Simulation summary

At the PBEsol on HSE06 geometries level, interstitial H (charge -1; 8.9 Å into the Si from the interface; nearest its centre are H at 0.0 Å, Si at 1.7 Å and Si at 2.5 Å) in a stack of SiO2 on Si(001) (remark: atoms' shifts narrowly missed their lab check; one small model of the interface) shows an initial-state Si 2p binding-energy shift caused by the defect (mean over 4 atoms 4.4 Å from the defect's centre) of -0.27 eV.
According to PBEsol on HSE06 geometries, interstitial H (charge -1; 2.0 Å into the amorphous SiO2 from the Si0.75Ge0.25/SiO2 interface at the channel's lower face; nearest its centre are H at 0.0 Å, Si at 1.5 Å and O at 2.5 Å) in a stack of HfO₂/SiO₂/Si₀.₇₅Ge₀.₂₅(001) (channel strained to Si) (remark: atoms' shifts narrowly missed their lab check; one small model of the interface; the alloy is an ordered stand-in; atoms move off their sites) has an initial-state Si 2p binding-energy shift caused by the defect (one atom 1.5 Å from the defect's centre) of -1.37 eV, an initial-state O 1s binding-energy shift caused by the defect (one atom 2.5 Å from the defect's centre, the 3rd highest in value of 3 sorts there) of -0.43 eV, an initial-state O 1s binding-energy shift caused by the defect (one atom 2.5 Å from the defect's centre, the 2nd highest in value of 3 sorts there) of -0.34 eV, an initial-state O 1s binding-energy shift caused by the defect (one atom 2.5 Å from the defect's centre, the highest in value of 3 sorts there) of -0.19 eV, an initial-state O 1s binding-energy shift caused by the defect (one atom 2.6 Å from the defect's centre) of -2.00 eV and an initial-state O 1s binding-energy shift caused by the defect (one atom 2.8 Å from the defect's centre) of -0.45 eV.
According to PBEsol on HSE06 geometries, a C vacancy (charge 0; 6.4 Å into the 4H-SiC from the interface at the Si face (0001) of 4H-SiC; nearest its centre are Si at 1.8 Å, Si at 1.8 Å and Si at 1.9 Å) in a stack of SiO2 on the polar faces of 4H-SiC (remark: atoms' shifts narrowly missed their lab check; one small model of the interface) has an initial-state Si 2p binding-energy shift caused by the defect (mean over 2 atoms 1.8 Å from the defect's centre) of 0.28 eV, an initial-state Si 2p binding-energy shift caused by the defect (one atom 1.9 Å from the defect's centre, the lower in value of 2 sorts there) of 0.08 eV, an initial-state Si 2p binding-energy shift caused by the defect (one atom 1.9 Å from the defect's centre, the higher in value of 2 sorts there) of 0.14 eV, an initial-state C 1s binding-energy shift caused by the defect (mean over 2 atoms 2.9 Å from the defect's centre, the lower in value of 2 sorts there) of 0.40 eV, an initial-state C 1s binding-energy shift caused by the defect (one atom 2.9 Å from the defect's centre, the higher in value of 2 sorts there) of 0.45 eV and an initial-state C 1s binding-energy shift caused by the defect (one atom 3.0 Å from the defect's centre) of 0.41 eV.
According to PBEsol on HSE06 geometries, a Si dangling bond (backed by three N) with Sb in place of the Si (charge +1; spin moment 1 μB; 6.7 Å into the amorphous Si3N4 from the interface; nearest its centre are Sb at 0.0 Å, N at 2.0 Å and N at 2.0 Å) in a stack of SiO₂ over Si₃N₄ (remark: atoms' shifts narrowly missed their lab check; one small model of the interface) has an initial-state Si 2p binding-energy shift caused by the defect (one atom 3.1 Å from the defect's centre) of 0.40 eV, an initial-state Si 2p binding-energy shift caused by the defect (one atom 3.2 Å from the defect's centre) of 0.47 eV, an initial-state Si 2p binding-energy shift caused by the defect (one atom 3.3 Å from the defect's centre) of 0.39 eV, an initial-state Si 2p binding-energy shift caused by the defect (one atom 3.4 Å from the defect's centre) of 0.39 eV, an initial-state N 1s binding-energy shift caused by the defect (one atom 3.4 Å from the defect's centre) of 0.41 eV and an initial-state Si 2p binding-energy shift caused by the defect (one atom 3.5 Å from the defect's centre, the lower in value of 2 sorts there) of 0.47 eV.
At the PBEsol on HSE06 geometries level, interstitial O (charge 0; 6.5 Å into the Si from the Si/SiO2 interface at the channel's upper face; nearest its centre are O at 0.0 Å, Si at 1.6 Å and Si at 1.6 Å) in a stack of HfO2/SiO2 on Si(001) (remark: atoms' shifts narrowly missed their lab check; one small model of the interface) shows an initial-state Si 2p binding-energy shift caused by the defect (mean over 4 atoms 3.9 Å from the defect's centre) of 0.05 eV and an initial-state Si 2p binding-energy shift caused by the defect (mean over 2 atoms 4.1 Å from the defect's centre) of 0.04 eV.
At the PBEsol on HSE06 geometries level, interstitial H (charge 0; spin moment 1 μB; 0.6 Å into the amorphous SiO2 from the interface; nearest its centre are H at 0.0 Å, Si at 1.5 Å and O at 2.5 Å) in a stack of SiO₂/Si₀.₅Ge₀.₅(001) strained to Si (remark: atoms' shifts narrowly missed their lab check; one small model of the interface; the alloy is an ordered stand-in; includes a wider rearrangement of the stack) shows an initial-state Si 2p binding-energy shift caused by the defect (one atom 1.5 Å from the defect's centre) of -0.19 eV, an initial-state O 1s binding-energy shift caused by the defect (one atom 2.5 Å from the defect's centre, the lower in value of 2 sorts there) of 0.00 eV, an initial-state O 1s binding-energy shift caused by the defect (one atom 2.5 Å from the defect's centre, the higher in value of 2 sorts there) of 0.38 eV, an initial-state O 1s binding-energy shift caused by the defect (one atom 2.7 Å from the defect's centre) of 0.04 eV, an initial-state O 1s binding-energy shift caused by the defect (mean over 2 atoms 2.8 Å from the defect's centre) of 0.08 eV and an initial-state Si 2p binding-energy shift caused by the defect (one atom 3.1 Å from the defect's centre) of -0.16 eV.
At the PBEsol on r²SCAN geometries level, an O vacancy (3.9 Å into the amorphous SiO2 from the electrode's outer plane; nearest its centre are Si at 1.2 Å, Si at 1.5 Å and O at 2.4 Å) in a stack of amorphous SiO2 between TaN(001) electrodes with 4.0 more O per nm² (remark: atoms' shifts narrowly missed their lab check; one small model of the interface) shows an initial-state Si 2p binding-energy shift caused by the defect (one atom 1.2 Å from the defect's centre) of -0.15 eV, an initial-state Si 2p binding-energy shift caused by the defect (one atom 1.5 Å from the defect's centre) of 0.03 eV, an initial-state O 1s binding-energy shift caused by the defect (one atom 2.4 Å from the defect's centre) of -0.09 eV, an initial-state O 1s binding-energy shift caused by the defect (mean over 2 atoms 2.5 Å from the defect's centre, the 3rd highest in value of 3 sorts there) of -0.04 eV, an initial-state O 1s binding-energy shift caused by the defect (one atom 2.5 Å from the defect's centre, the 2nd highest in value of 3 sorts there) of 0.19 eV and an initial-state O 1s binding-energy shift caused by the defect (one atom 2.5 Å from the defect's centre, the highest in value of 3 sorts there) of 0.26 eV.
According to PBEsol on HSE06 geometries, an N vacancy (charge +1; 1.9 Å into the amorphous Si4O5N2 from the interface; nearest its centre are O at 0.2 Å, Si at 1.7 Å and Si at 1.8 Å) in a stack of Si₄O₅N₂/Si(001) stack (remark: atoms' shifts narrowly missed their lab check; one small model of the interface; atoms move off their sites) has an initial-state Si 2p binding-energy shift caused by the defect (one atom 3.3 Å from the defect's centre, the lower in value of 2 sorts there) of 0.53 eV, an initial-state Si 2p binding-energy shift caused by the defect (one atom 3.3 Å from the defect's centre, the higher in value of 2 sorts there) of 0.72 eV, an initial-state Si 2p binding-energy shift caused by the defect (one atom 3.5 Å from the defect's centre) of 0.46 eV and an initial-state O 1s binding-energy shift caused by the defect (one atom 3.5 Å from the defect's centre) of 0.33 eV.
At the PBEsol on HSE06 geometries level, an O vacancy (charge +2; 5.7 Å into the amorphous SiO2 from the interface; nearest its centre are Si at 1.9 Å, O at 1.9 Å and O at 2.0 Å) in a stack of amorphous SiO2 on amorphous InGaZnO4 (model 2) (remark: atoms' shifts narrowly missed their lab check; one small model of the interface; atoms move off their sites) shows an initial-state Si 2p binding-energy shift caused by the defect (one atom 1.9 Å from the defect's centre) of 2.25 eV, an initial-state O 1s binding-energy shift caused by the defect (one atom 1.9 Å from the defect's centre) of 1.99 eV, an initial-state O 1s binding-energy shift caused by the defect (one atom 2.0 Å from the defect's centre) of 3.79 eV, an initial-state O 1s binding-energy shift caused by the defect (one atom 2.4 Å from the defect's centre) of 1.55 eV, an initial-state O 1s binding-energy shift caused by the defect (one atom 2.5 Å from the defect's centre) of 1.92 eV and an initial-state O 1s binding-energy shift caused by the defect (one atom 2.6 Å from the defect's centre) of 1.67 eV.
At the PBEsol on HSE06 geometries level, a Si vacancy (charge -1; spin moment 1 μB; 0.7 Å into the Si0.5Ge0.5 from the interface; nearest its centre are Si at 2.0 Å, Si at 2.0 Å and Ge at 2.0 Å) in a stack of pseudomorphic Si₀.₅Ge₀.₅ layer on the Si(001) substrate (remark: atoms' shifts narrowly missed their lab check; one small model of the interface) shows an initial-state Si 2p binding-energy shift caused by the defect (mean over 2 atoms 2.0 Å from the defect's centre) of 0.28 eV, an initial-state Ge 2p binding-energy shift caused by the defect (one atom 2.0 Å from the defect's centre) of -0.51 eV, an initial-state Ge 2p binding-energy shift caused by the defect (one atom 2.1 Å from the defect's centre) of -0.52 eV, an initial-state Ge 2p binding-energy shift caused by the defect (mean over 2 atoms 3.5 Å from the defect's centre) of -0.09 eV, an initial-state Si 2p binding-energy shift caused by the defect (one atom 3.7 Å from the defect's centre) of -0.15 eV and an initial-state Ge 2p binding-energy shift caused by the defect (one atom 3.7 Å from the defect's centre) of -0.26 eV.
At the PBEsol on HSE06 geometries level, an O vacancy (charge 0; 3.4 Å into the amorphous SiO2 from the interface; nearest its centre are Si at 1.2 Å, Si at 1.2 Å and O at 2.3 Å) in a stack of SiO2 on Si0.75Ge0.25(110) strained to Si (remark: atoms' shifts narrowly missed their lab check; one small model of the interface) shows an initial-state Si 2p binding-energy shift caused by the defect (mean over 2 atoms 1.2 Å from the defect's centre) of -0.11 eV, an initial-state O 1s binding-energy shift caused by the defect (one atom 2.3 Å from the defect's centre, the lower in value of 2 sorts there) of 0.02 eV, an initial-state O 1s binding-energy shift caused by the defect (mean over 2 atoms 2.3 Å from the defect's centre, the higher in value of 2 sorts there) of 0.11 eV, an initial-state O 1s binding-energy shift caused by the defect (mean over 2 atoms 2.4 Å from the defect's centre, the lower in value of 2 sorts there) of 0.03 eV, an initial-state O 1s binding-energy shift caused by the defect (one atom 2.4 Å from the defect's centre, the higher in value of 2 sorts there) of 0.08 eV and an initial-state Si 2p binding-energy shift caused by the defect (mean over 2 atoms 3.4 Å from the defect's centre) of -0.04 eV.
At the PBEsol on HSE06 geometries level, a Si dangling bond (backed by three Si) (charge -1; 0.2 Å into the Si from the Si/SiO2 interface at the channel's upper face; nearest its centre are Si at 0.0 Å, Si at 2.4 Å and Si at 2.4 Å) in a stack of ZrO₂/SiO₂/(001) Si heterostructure (remark: atoms' shifts narrowly missed their lab check; one small model of the interface) shows an initial-state Si 2p binding-energy shift caused by the defect (mean over 2 atoms 3.9 Å from the defect's centre) of -0.33 eV, an initial-state Si 2p binding-energy shift caused by the defect (mean over 2 atoms 4.0 Å from the defect's centre) of -0.32 eV, an initial-state O 1s binding-energy shift caused by the defect (one atom 4.0 Å from the defect's centre) of -0.30 eV, an initial-state O 1s binding-energy shift caused by the defect (one atom 4.1 Å from the defect's centre) of -0.16 eV, an initial-state O 1s binding-energy shift caused by the defect (one atom 4.2 Å from the defect's centre) of -0.29 eV and an initial-state Si 2p binding-energy shift caused by the defect (mean over 2 atoms 4.2 Å from the defect's centre) of -0.27 eV.